Simulation summary

We ran rVV10 on Zr2AuAl2 in P4/mbm (remark: doubtful: it includes the strain energy of another functional's geometry) and found that its formation energy from the elements is -0.56 eV per atom.
We ran r2SCAN on the (100) surface of HfCuGe2 in P4/nmm (5.6 Å film) and found that its work function is 4.41 eV.
We ran PBEsol on the (001) FePdSb4 surface in P21/c (12.8 Å film) and found that its electronic density of states near the Fermi level (within about 0.2 eV) is 0.549 states/eV per atom.
When the (110) Ta8Co surface in I4/mmm (13.5 Å film) is calculated with r2SCAN, the surface energy σ is 2.68 J/m2.
When neutral V_{Sr} (8-fold site) in Sr5Ga2Sn in Fmmm (32-atom cell) is calculated with r²SCAN+SOC, the electronic density of states near the Fermi level (within about 0.4 eV) is 0.671 states/eV per atom.
When the (100) Fe8Al2Si surface in C2/m (10.0 Å film) is calculated with HISS, the computed Eg is 0.00 eV.
We ran rSCAN on ZnGeSbP in I212121 (remark: doubtful: it includes the strain energy of another functional's geometry) and found that its E_mix (ref. ZnGeP2 and ZnGeSb2, both I-42d) is 72.19 meV/atom.
When C_{As} (site 2 of 2) in InGa2P2As in P3m1 (1 in 6) is calculated with r²SCAN+D3(BJ) (remark: doubtful: it includes the strain energy of another functional's geometry), the substitution energy is 2.95 eV.
When the (11-20) NaIrS2 surface in P-3m1 (5.4 Å film) is calculated with SCAN+rVV10 (remark: doubtful: it includes the strain energy of another functional's geometry), the surface energy σ is 1.38 J/m2.
When the (110) MgLaSi2 surface in I41/amd (4.5 Å film) is calculated with HSE06 (remark: doubtful: it includes the strain energy of another functional's geometry), the surface energy σ is 1.07 J/m2.
We ran r²SCAN+rVV10 on zinc-blende HgSe in F-43m and found that its formation energy from the elements is -0.23 eV per atom. In experiments on it, the formation enthalpy is -60 kJ/mol (α, 298.15 K, third-law evaluation, gas flow vapour pressure).
We ran rVV10 on AtBr2Cl in Cmc21 and found that its bulk modulus is 18 GPa.
We ran optPBE-vdW on Pt substituting for Co in YCoSn in Pnma (1 in 8) (remark: doubtful: it includes the strain energy of another functional's geometry) and found that its substitution energy is -1.49 eV.
We ran MACE-MPA-0 (machine-learned potential) on a neutral Pd vacancy in Pt5Pd3 in R-3m (32-atom cell, Pd-rich) and found that its defect formation enthalpy ΔHf is 0.98 eV.
When Sr4CdCuP2As2 in Cm is calculated with PBEsol, the electronic density of states near the Fermi level (within about 0.4 eV) is 0.405 states/eV per atom and the E_mix (ref. Sr2CuPAs and Sr2CdPAs, both Cmc21) is 8.859 meV/atom.
When a neutral O interstitial in SiP2O7 in P21/c (40-atom cell) is calculated with HSE06, the max. displacement of host atoms is 0.811 Å.
We ran MVS on ZrTa8Nb2 in C2/m and found that its electronic density of states near the Fermi level (within about 0.4 eV) is 1.276 states/eV per atom.
We ran SG4 on Y5SbBi4 in Immm (remark: doubtful: it includes the strain energy of another functional's geometry) and found that its formation energy from the elements is -0.98 eV per atom.
When K_{Sc} in AlB2-type ScB2 (1 in 8) is calculated with HSE06, the substitution energy is 7.64 eV.
When Cr substituting for Si in Mg2SiO4 in Cmc21 (1 in 6) is calculated with PBEsol, the total magnetic moment per cell is 2 μ_B.
When the (100) Sc5AsSe4 surface in Immm (3.8 Å film) is calculated with HSE06, the electronic density of states near the Fermi level (within about 0.2 eV) is 0.595 states/eV per atom.
When neutral V_{As} (site 3 of 3) in GaAl5PAs5 in R3 (24-atom cell) is calculated with r2SCAN, the average outward displacement of the defect's nearest neighbors is -0.180 Å and the max. displacement of host atoms is 0.282 Å.
When As_{P} (4-fold site) in LaRh2P2 in Fmmm (1 in 12) is calculated with SOGGA (remark: doubtful: it includes the strain energy of another functional's geometry), the substitution energy is 0.75 eV.
When the (100) Ir3Zn surface in Imm2 (5.4 Å film) is calculated with LDA (remark: doubtful: it includes the strain energy of another functional's geometry), the surface energy σ is 3.54 J/m2.